Computed values

Crystal	Method	Remark	Log10 of the desorption rate constant in s⁻¹ (200 °C)	Log10 of the desorption rate constant in s⁻¹ (300 °C)	Log10 of the desorption rate constant in s⁻¹ (400 °C)
Zr(CH3O)(MeCp)2(CH3) adsorbed on Al-terminated D023-ZrAl3(110)	detailed balance with unit sticking on r2SCAN+rVV10//rev-vdW-DF2	the same calculation in rev-vdW-DF2 missed its lab check on binding energies	5.7	8.2	9.9
RuO4 adsorbed on Al/Ru-terminated RuAl(110)	detailed balance with unit sticking on r2SCAN+rVV10//rev-vdW-DF2	the same calculation in rev-vdW-DF2 missed its lab check on binding energies; the slab's lower magnetic state isn't used	-57.2	-44.2	-35.1
AlCl adsorbed on Al-terminated Ni2Al3(10-11)	detailed balance with unit sticking on optB88-vdW//rev-vdW-DF2	the same calculation in rev-vdW-DF2 missed its lab check on binding energies	-6.8	-2.9	-0.2
cyclo[CH(SiH₃)CHCHCHCH] on Ni/Si-terminated NiSi(010) (b < a < c)	detailed balance with unit sticking on r2SCAN+rVV10//rev-vdW-DF2	the same calculation in rev-vdW-DF2 missed its lab check on binding energies	-13.7	-7.7	-3.6